Simulation summary

| formula | space group | theory | hafnium electric field gradient (V_zz) [×10²¹ V/m²] | quadrupole asymmetry parameter for hafnium | Hf quadrupolar coupling constant C_Q (absolute value) [MHz] | maximum hafnium nuclear quadrupole resonance (NQR) frequency [MHz] |
|---|---|---|---|---|---|---|
| tetragonal Au8 Hf1 | I4/mmm | r2SCAN | -6.44 | 0.00 | 525 | 112 |